DFT results

At the LDA level, Sn2Ge2SSe3 (Pm) (+3.6% shear strain between [010] and [001]) shows a harmonic mean of the directional hole effective masses of 0.349 m_e, a strain energy of 1.561 meV per atom and a τ_shear of 0.601 GPa.
At the r²SCAN level, ordered Ga0.5Al0.5N (Pmn21, No. 31) (remark: doubtful) shows a harmonic mean of the directional hole effective masses of 0.848 m_e.